{"compound": "WMoSe₂S₂", "space_group": "P6̄m2, hexagonal", "method": "hybrid DFT (HSE06)", "complexity factor of the holes in HSE06": 1.8, "density-of-states mass of the holes in HSE06 [mₑ]": 0.91, "hole mass in HSE06, in the lightest direction [mₑ]": 0.46, "hole mass in HSE06, in the heaviest direction [mₑ]": 1.75, "least vertical distance from the holes' band to the next, near its edge, in HSE06 [eV]": 0.62, "assured complexity factor of the holes in HSE06": 1.1}
{"compound": "WMoS₄", "space_group": "P6̄m2, hexagonal", "method": "hybrid DFT (HSE06)", "complexity factor of the holes in HSE06": 1, "density-of-states mass of the holes in HSE06 [mₑ]": 0.85, "hole mass in HSE06, in the lightest direction [mₑ]": 0.62, "hole mass in HSE06, in the heaviest direction [mₑ]": 0.99, "least vertical distance from the holes' band to the next, near its edge, in HSE06 [eV]": 0.28, "assured complexity factor of the holes in HSE06": 1}
{"compound": "Sr₃PbS₄", "space_group": "I4/mmm, tetragonal", "system": "carriers: both", "method": "a calculation of masses (PBEsol's bands fitted to HSE06's, with spin-orbit coupling)", "complexity factor of the holes in HSE06": 5.6, "assured complexity factor of the holes in HSE06": 5.6, "least vertical distance from the holes' band to the next, near its edge, in HSE06 [eV]": 1.27}
{"compound": "KCaI₃", "space_group": "R3c, rhombohedral", "system": "carriers: both", "method": "a calculation of masses (PBEsol's bands fitted to HSE06's, with spin-orbit coupling)", "complexity factor of the holes in HSE06": 0.90, "assured complexity factor of the holes in HSE06": 0.9, "least vertical distance from the holes' band to the next, near its edge, in HSE06 [eV]": 0.07}